DFT results

[HISS] GaWSrO5(110) slab (space group C2/c, monoclinic), 10.3 Å thin film (remark: doubtful): CBM depth below vacuum = 2.5 eV
[DFT-HSE06] double perovskite CaBa2TeO6(110) slab, 5.9 Å thin film: CBM depth below vacuum = 2.4 eV
[DFT-HSE06] Cs2NiH4 (space group I4/mmm), (100) surface, 6.1 Å film: CBM depth below vacuum = 1.1 eV
[HISS+SOC] Cd3S2Te(11-20) slab (space group P3m1, trigonal), 8.5 Å thin film: CBM depth below vacuum = 3.8 eV
[r2SCAN+rVV10] BiLi2CsBr6(11-20) slab (space group R-3, rhombohedral), 3.5 Å thin film: CBM depth below vacuum = 5.3 eV
[DFT-HSE06] BaO3 (space group Aea2), (010) surface, 10.7 Å film: CBM depth below vacuum = 0.9 eV
[DFT-r2SCAN] KHSeO3 (potassium biselenite) (space group P-1, triclinic), (001) slab, 11.7 Å thin film: CBM depth below vacuum = 0.8 eV
[PBEsol+D3(BJ)] ZnMgTe2(010) slab (space group Pna21, orthorhombic), 13.3 Å thin film: CBM depth below vacuum = 3.1 eV
[HSE06+D3(BJ)] Pt2TiHfSe8 (space group C2, monoclinic), nanosheet, 1 ML (remark: doubtful: the result may have an error that comes from the set-up or the analysis): CBM depth below vacuum = 4.5 eV
[r2SCAN+rVV10+SOC] GaInAsSb(110) slab (space group P2221, orthorhombic), 17.3 Å thin film: CBM depth below vacuum = 4.2 eV
[PBEsol+D3(BJ)] GaAsO4 (gallium(III) arsenate) (space group C2221, orthorhombic), (110) slab, 10.0 Å thin film: CBM depth below vacuum = 4.8 eV
[HSEsol] Pb2SeTe (space group R3m), (11-20) surface, 4.3 Å film: CBM depth below vacuum = 3.5 eV
[DFT-r2SCAN] Zn2Hg3SeTe4(010) slab (space group Imm2, orthorhombic), 4.4 Å thin film: CBM depth below vacuum = 3.6 eV
[BEEF-vdW] Pb2BaC2O6F2 (space group R-3m, rhombohedral), nanosheet, 3 layers thick: CBM depth below vacuum = 1.9 eV
[DFT-HSE06] Sn2S3Te, nanosheet: CBM depth below vacuum = 5.1 eV
[DFT-HSE06] Zn3MgO4, thin film exposing the (100) face, ca. 11 Å thick, outermost zinc exchanged for cadmium: CBM depth below vacuum = 2.4 eV
[r2SCAN+rVV10] GaNbO4 (gallium orthoniobate) (space group I41md, tetragonal), (110) slab, 7.0 Å thin film: CBM depth below vacuum = 4.7 eV
[HSEsol] RbK5As2 (space group P3m1), (11-20) surface, 11.5 Å film: CBM depth below vacuum = 2.1 eV
[r2SCAN+SOC] AuSrP(001) slab (space group P213, cubic), 9.8 Å thin film: CBM depth below vacuum = 3.5 eV
[DFT (LDA)] Ba2SeTe(010) slab (space group Pmmn, orthorhombic), 10.2 Å thin film: CBM depth below vacuum = 2.1 eV
[DFT-HSE06] BaAlSiF (space group P4/nmm), (100) surface, 12.6 Å film: CBM depth below vacuum = 3.1 eV
[SCAN+rVV10] Al2SiS(110) slab (space group I-42d, tetragonal), 15.7 Å thin film: CBM depth below vacuum = 4.4 eV
[DFT-r2SCAN] TlMnCl3 (space group Pnma), (001) surface, 14.4 Å film: CBM depth below vacuum = 3.3 eV
[DFT-PBEsol] HgYCsSe3(110) slab (space group Cmcm, orthorhombic), 8.1 Å thin film: CBM depth below vacuum = 3.1 eV